Calculations on Y5Te5S2 [C2/m] with r2SCAN+rVV10 yield a bulk modulus of 63 GPa.
Calculations on monoclinic Cs3 I6 K1 Rb2 [C2/m, no. 12] with r2SCAN+rVV10 shifted to the HSE06 gap yield an onset of direct absorption at 1 per μm of 4.95 eV, a computed onset above band gap of 0.02 eV, an onset of direct absorption at 10 per μm of 5.54 eV, a direct absorption at 589 nm of 0.00 per μm and an efficiency of an ideal solar cell 0.5 μm thick by direct absorption of 0.0 %.
Calculations on monoclinic Bi5 Sn2 Sr4 [P2/m, no. 10] with r2SCAN+rVV10 yield a nearest neighbours (Sn–Sn) of 2.84 Å, a nearest neighbours (Sn–Bi) of 3.05 Å, a nearest neighbours (Bi–Bi) of 3.22 Å, a nearest neighbours (Sr–Bi) of 3.41 Å and a nearest neighbours (Sr–Sn) of 3.47 Å.
Calculations on hexagonal C1 Mg1 Nb2 [P6_3/mmc, no. 194] with r2SCAN meta-GGA yield a quadrupole coupling size (Nb) of 46.1 MHz, a highest NQR line (Nb) of 7.68 MHz, a field gradient Vzz (C) of 0.15 ×10²¹ V/m² and a field gradient's asymmetry (C) of 0.00.
Calculations on monoclinic Cl5 Fe1 Mn1 [C2/c, no. 15] with r2SCAN+U+rVV10 yield an electron density of states mass of 3.7 m_e, an effective density of conduction states at 300 K of 1.8e+20 per cm³, a distance to the next conduction band of its spin of 0.01 eV, a distance to the conduction bottom of the other spin of 2.70 eV, a hole mass of 1.1 m_e and a hole density of states mass of 0.88 m_e.
Calculations on triclinic Ca1 S3 Ti1 [P1, no. 1] with r2SCAN meta-GGA yield an energy above hull of 109 meV/atom, a cohesive energy of 4.90 eV/atom and a density of 2.60 g/cm³.
Calculations on orthorhombic Au1 Zn1 Zr2 [Amm2, no. 38] with r2SCAN meta-GGA yield a unscreened plasma energy of free electrons of 3.59 eV, a least unscreened plasma energy over polarisations of 2.40 eV, a lowest plasmon of 14.32 eV, a plasmonic quality −ε1/ε2 at 633 nm of 0.18, a sunlight absorbed by an opaque piece of 43 % and a daylight through a 10 nm film of 31 %.
With r2SCAN meta-GGA, we obtain for monoclinic Ba3 Ga4 Rh2 [C2/m, no. 12] a states at the Fermi level of 0.63 per eV per atom.